crystal & system & theory & remark & result \\
\hline
the reaction BBB* → B2* + B* on Si-terminated tetragonal MoSi2(112) & - & r²SCAN+rVV10//rev-vdW-DF2 & not checked against measurements; the surface itself rearranges; an adsorbed atom has sunk below the surface & reaction energy with each species adsorbed separately 0.27 eV \\
reaction Ta(N(CH3)2)4N* → Ta(N(CH3)2)3N* + N(CH3)2* on N-terminated ε-TaN(10-11) & - & rev-vdW-DF2 & this method puts whole depositions too far uphill & reaction energy with each species adsorbed separately -1.79 eV \\
otherwise hydrogen-covered germanium (110) surface & reaction SiH2CH3* → SiH* + CH4(g) (elimination from an adsorbed fragment; the group's CH3 leaves with one of its own H atoms) at two bonded surface atoms (Ge-SiH2CH3 and Ge-H), 1.36 nm² surface cell & HSE06-D3(BJ)//r²SCAN+rVV10 & not checked against measurements & reaction energy including product desorption 1.81 eV; energy of reaction to the adsorbed products (desorption not included) 1.65 eV; energy cost of desorbing the gaseous product from the surface 0.16 eV \\
amorphous Si2N2O with 1.7 NH2, 3.4 OH and 3.4 NH per nm² & reaction NH2* + aniline → NHPh* + NH3 (surface group's replacement), 1.18 nm² supercell & RPBE//r²SCAN+rVV10 & not checked against measurements; its edge-sharing tetrahedra may be unusually reactive; one patch of a glass that a learned potential made & reaction energy with reactants and products at infinite separation 0.28 eV; E(adsorbed products before desorption) − E(separated reactants) 0.26 eV; ΔE for desorption of the volatile product 0.03 eV \\
AlH(CH3)I* ⟶ Al(CH3)I* + H* at the Al-terminated (110) facet of γ-phase TiAl & - & optB88-vdW//rev-vdW-DF2 & this method puts whole depositions too far uphill & reaction energy with each species adsorbed separately -0.45 eV \\
the reaction SiHCl* → SiH* + Cl* on Co(0001) & - & r²SCAN+rVV10//rev-vdW-DF2 & not checked against measurements & reaction energy with each species adsorbed separately -0.58 eV \\
(2×1)-reconstructed Ge(001) with one substitutional As opposite the first atom in the same dimer and H coverage outside the active site & reaction Cl* + H* → HCl(g) (recombinative desorption) at neighbouring atoms of two dimers in one row (Ge-Cl and Ge-H), H-free As, 2.56 nm² cell & RPBE//r²SCAN+rVV10 & not checked against measurements & reaction energy including product desorption 1.57 eV \\
SiOCH, modeled as methylated amorphous SiO2 with 2.8 Si-CH3 and 1.4 OH per nm² & reaction O-H* + HfCp(OMe)3 → O-Hf(C5H5)(OMe)2* + MeOH (HfCp(OMe)3 = (cyclopentadienyl)trimethoxohafnium), 1.45 nm² supercell & ωB97M-V//r²SCAN+rVV10 & not checked against measurements; one patch of a glass that a learned potential made; the slab may have a lower form & E(adsorbed products) − E(separated reactants) -1.47 eV; reaction energy between isolated reactants and isolated products -0.86 eV; reaction energy for desorption of the gaseous product 0.60 eV \\
the reaction SiH3OC(CH3)(CHC(CH3)(O))* → acac* + SiH3* on Co/Si-terminated CoSi(100) & acac: acetylacetonate & optB88-vdW//rev-vdW-DF2 & not checked against measurements; a lower, chelated state may have been missed & reaction energy with each species adsorbed separately 0.27 eV \\
reaction NH* → H* + N* on Si-terminated TiSi(210) (axes b < c < a) & - & rev-vdW-DF2 & not checked against measurements & reaction energy with each species adsorbed separately 0.33 eV \\
surface reaction cyclo[CH(CH2CH3)CH2CH2CH2CH2CH2](ads) → cyclo[C(CH2CH3)CH2CH2CH2CH2CH2](ads) + H(ads) on Mo(321) & - & rev-vdW-DF2 & not checked against measurements & reaction energy with each species adsorbed separately -0.47 eV \\
the reaction CH2C(CH)O* + O* → CH2C(C)O* + OH* on Rh(111) & - & rev-vdW-DF2 & not checked against measurements & reaction energy with each species adsorbed separately 0.19 eV \\
clean (110) surface of tungsten & reaction Hf(MeCp)2Me2 → Hf(MeCp)2Me* + Me* (Hf(MeCp)2Me2 = dimethylbis(methylcyclopentadienyl)hafnium), 1.13 nm² supercell & rev-vdW-DF2//r²SCAN+rVV10 & not checked against measurements & energy of the adsorbed products relative to the separated reactants, with surface annealing -4.12 eV \\
surface reaction NH3_ads + Cl_ads → NH2_ads + HCl_ads on Al-terminated RuAl(100) & - & r²SCAN+rVV10//rev-vdW-DF2 & not checked against measurements & reaction energy with each species adsorbed separately 1.58 eV \\
MoO2(NH2)* → MoO2(NH)* + H* on the Mo/N-terminated β-Mo2N(001) surface & - & optB88-vdW//rev-vdW-DF2 & this method puts whole depositions too far uphill & reaction energy with each species adsorbed separately 0.18 eV \\
surface reaction Nb(CH3)2_ads + H_ads → Nb(CH3)_ads + CH4_ads on Si-terminated NbSi2(10-12) & - & rev-vdW-DF2 & this method puts whole depositions too far uphill; a bond is so stretched that an adsorbate may be little more than its pieces & reaction energy with each species adsorbed separately -0.01 eV \\
the reaction SiOC(CF3)(CHC(CF3)(O))* → hfac* + Si* on Ir(211) & hfac: hexafluoroacetylacetonate & r²SCAN+rVV10//rev-vdW-DF2 & not checked against measurements & reaction energy with each species adsorbed separately 0.45 eV \\
otherwise hydrogen-covered silicon (110) surface & reaction SiCl2(g) → SiCl2* (addition to dangling bonds; the Si atom bridges the two sites) at two bonded surface atoms (bare Ge and bare Ge), 1.25 nm² surface cell & HSE06-D3(BJ)//r²SCAN+rVV10 with a CCSD(T) cluster correction & not checked against measurements & reaction energy ΔE, separated reactants → product -1.87 eV \\
clean Si(001)-2×1, strained by −3.0% in its plane & reaction In (adatom) + Si (top layer) → In (top layer) + Si (adatom) (an adatom's exchange into the top layer), 2.22 nm² cell & rev-vdW-DF2//r²SCAN+rVV10 & not checked against measurements & energy change of the reaction 1.07 eV \\
silicon-rich hydrogenated amorphous silicon nitride (SiN:H) with 13% H (modelled as Si52N56H16) & reaction Si-Si + H2O → Si-OH + H-Si of one molecule with one Si-Si bond, lowest found in a search over such bonds & PBE0-D3(BJ) on r²SCAN+rVV10 geometries & the same calculation in r2SCAN+rVV10 missed its lab check on reaction energies; the glass is a bond-switching model & energy of the product minus that of the free molecule plus the empty glass -2.86 eV \\
hydrogenated amorphous silicon carbonitride (a-SiCN:H, 39 at.% H, Si36N22C28H54 cell) & reaction Si-H + HBr → Si-Br + H2 of one molecule with one Si-H bond, for a single site chosen for its low-energy product, bond length 1.49 Å, the Si under attack bound to 1 H and 3 N and the departing H to 1 Si & PBE0-D3(BJ) on r²SCAN+rVV10 geometries & the same calculation in r2SCAN+rVV10 missed its lab check on reaction energies; the glass is a bond-switching model & ΔE_r (free gas + empty glass → reacted glass + free gaseous byproduct, < 0 if favorable) -1.20 eV \\
reaction Co(Cp)* + H* → Co* + CpH* on Si-terminated CoSi2(111) & - & optB88-vdW//rev-vdW-DF2 & this method puts whole depositions too far uphill & reaction energy with each species adsorbed separately 0.96 eV \\
Langmuir–Hinshelwood step cyclo[C(C(C)(CH3))CHCC(C)CHCH](a) + O(a) → cyclo[C(C(C)(CH2))CHCC(C)CHCH](a) + OH(a) over Ru(10-11) & - & r²SCAN+rVV10//rev-vdW-DF2 & not checked against measurements & reaction energy with each species adsorbed separately 0.55 eV \\
clean TiN (100) facet & reaction RuO4 → RuO4* (between the inhibitors) at a full inhibitor layer of benzotriazole (bound by benzotriazole → C6H4N3* + ½ H2; 5.0 per nm²), less one molecule per cell,, 1.78 nm² supercell & r²SCAN+rVV10 & not checked against measurements & E(adsorbed products) − E(separated reactants) -5.74 eV \\
AlN(0001) fully covered by NH2 and NH3 in a 3:1 ratio, one per top Al site & reaction N-H* + HfCpCl3 → N-HfCl3* + CpH (HfCpCl3 = trichloro(cyclopentadienyl)hafnium), 1.00 nm² supercell & rev-vdW-DF2//r²SCAN+rVV10 & not checked against measurements; the polar slab has an unscreened field & E(adsorbed products) − E(separated reactants) -0.85 eV; reaction energy between isolated reactants and isolated products -0.54 eV; reaction energy for desorption of the gaseous product 0.31 eV \\
non-crystalline HfO2 with 6.7 surface OH groups per square nanometer & reaction O-H* + MoCl5 → O-MoCl4* + HCl at a full inhibitor layer of butylphosphonic acid (bound by BuPO3H2 + OH* → PC4H10O3* + H2O; 3.3 per nm²), less one molecule per cell,, 1.19 nm² supercell & rev-vdW-DF2//r²SCAN+rVV10 & not checked against measurements; a product has no bond to the surface, and might desorb; one patch of a glass that a learned potential made & E(adsorbed products) − E(separated reactants) -1.36 eV \\
non-crystalline Al2O3 with 7.2 surface OH groups per square nanometer & reaction [C6H6N]* + Mo(C6H6)2 → [C6H6N]Mo(C6H6)* + C6H6 at a full inhibitor layer of aniline (bound by aniline + OH* → C6H6N* + H2O; 4.5 per nm²), 1.11 nm² supercell & rev-vdW-DF2//r²SCAN+rVV10 & not checked against measurements; a structure isn't fully relaxed; one patch of a glass that a learned potential made; the slab has a lower form & E(adsorbed products) − E(separated reactants) 2.08 eV; reaction energy between isolated reactants and isolated products 2.32 eV \\
CHOH(a) → HCO(a) + H(a) on the Al-terminated (110) face of Al3Ta & - & rev-vdW-DF2 & not checked against measurements & reaction energy with each species adsorbed separately -0.19 eV \\
reaction Ni(tmeda)Cl* → NiCl* + tmeda* on Al/Ni-terminated NiAl(110) & tmeda: tetramethylethylenediamine & RPBE//rev-vdW-DF2 & this method puts whole depositions too far uphill & reaction energy with each species adsorbed separately 0.32 eV \\
(111) surface of silicon with one H atop every top-layer Si atom & etch step (*Si)3SiF + HF(g) + H2O(g) → (*Si)2SiF2 + *SiH + H2O(g) (HF breaking the Si-Si back bond, with H2O as the proton's relay), 1.15 nm² surface cell & HSE06-D3(BJ)//r²SCAN+rVV10 & not checked against measurements; other bonds change too & ΔE (separated reactants → separated products) -0.41 eV; energy of reaction from the isolated reactants to the adsorbed products, without desorption -0.61 eV; desorption energy of the gaseous reaction product 0.20 eV \\
OH-covered wurtzite CoO(0001) (5.7 bridging OH/nm²) as a model for the native oxide on Co & reaction O-H* + HfCl4 → O-HfCl3* + HCl at a full inhibitor layer of aniline (bound by aniline + OH* → C6H6N* + H2O; 3.6 per nm²), less one molecule per cell,, 1.40 nm² supercell & r²SCAN+rVV10 & not checked against measurements & reaction energy between isolated reactants and isolated products -1.53 eV \\
MoH* dissociation to Mo* and H* on the Si-terminated Mo5Si3(110) surface & - & optB88-vdW//rev-vdW-DF2 & this method puts whole depositions too far uphill & reaction energy with each species adsorbed separately 0.06 eV \\